Calculated properties

crystal	case	method	Zr-O distance at the transition state (a bond that the reaction forms) [Å]	H-O distance at the transition state (a bond that the reaction forms) [Å]	H-N distance at the transition state (a bond that the reaction forms) [Å]	O-H distance at the transition state (a bond that the reaction breaks, shorter of two) [Å]	O-H distance at the transition state (a bond that the reaction breaks, longer of two) [Å]	Zr-N distance at the transition state (a bond that the reaction breaks) [Å]
α-cristobalite SiO<sub>2</sub>(101) at a hydroxyl coverage of 4.9 nm⁻² (one OH per silanol Si)	reaction O-Zr(NEtMe)2(OH)* + H2O → O-Zr(NEtMe)(OH)2* + HNEtMe (co-reactant's ligand exchange; following O-H* + Zr(NEtMe)4 → O-Zr(NEtMe)3* + HNEtMe and then O-Zr(NEtMe)3* + H2O → O-Zr(NEtMe)2(OH)* + HNEtMe; the grafted Zr is bonded to one O and one OH of the surface), 1.63 nm² cell	r²SCAN+rVV10	2.25	1.79	1.44	0.99	1.13	2.21